[r2SCAN] Mg₁₂RhIn₃ (P4/mmm): formation energy from the elements = -0.14 eV/atom
[r2SCAN+rVV10] SrAu₂GeS₄ (I222): formation energy from the elements = -0.80 eV/atom
[r2SCAN] Zr3Pd4Ge4 (Immm): formation energy from the elements = -0.80 eV/atom
[r2SCAN] LaCo₂Al₁₀ (Cmcm): formation energy from the elements = -0.36 eV/atom
[r2SCAN] BaSrZn₂Sn₂ (P3̄m1): formation energy from the elements = -0.63 eV/atom
[r2SCAN+rVV10] C₁₅H₂₀BrNO₃ (P2₁): formation energy from the elements = -0.17 eV/atom
[r2SCAN+rVV10] In₂Sn₃Br₈ (C2/m): formation energy from the elements = -0.74 eV/atom
[r2SCAN] AuInAl (P4/nmm): formation energy from the elements = -0.38 eV/atom
[r2SCAN] ScMg₂Au₄Al (R3̄m): formation energy from the elements = -0.62 eV/atom
[r2SCAN] Y₂MgTiN (P4/mmm): formation energy from the elements = -0.79 eV/atom
[r2SCAN+U] K₃CdNp₂O₉ (P3m1): formation energy from the elements = -2.41 eV/atom
[r2SCAN] Hg₂PdF₆ (P4₂/mnm): formation energy from the elements = -1.50 eV/atom
[r2SCAN] CsBr₂F₇ (P2₁/c): formation energy from the elements = -1.43 eV/atom
[r2SCAN] Pd₆Zn₂B (Fm3̄m): formation energy from the elements = -0.41 eV/atom
[r2SCAN] ScCuAu (I4mm): formation energy from the elements = -0.58 eV/atom
[r2SCAN] Ni2SiP (P21/c): formation energy from the elements = -0.43 eV/atom
[r2SCAN] Na₃Tb₂DyS₆ (C2/m): formation energy from the elements = -2.14 eV/atom
[r2SCAN] K2NaAgF4 (P2/m): formation energy from the elements = -2.46 eV/atom
[r2SCAN] Ti₂GaAl₃ (Cmmm): formation energy from the elements = -0.47 eV/atom
[r2SCAN] SrCa3Ga2 (Pmc21): formation energy from the elements = -0.36 eV/atom
[r2SCAN] Li7N2Cl (R-3m): formation energy from the elements = -0.78 eV/atom
[r2SCAN] Ni₂PdPt (Cmmm): formation energy from the elements = -0.06 eV/atom
[r2SCAN+rVV10] (C₄H₄N₂)(C₆H₂O₂F₄) (P1̄): formation energy from the elements = -0.47 eV/atom
[r2SCAN] Li₂Ta₃N₅ (C2/m): formation energy from the elements = -1.30 eV/atom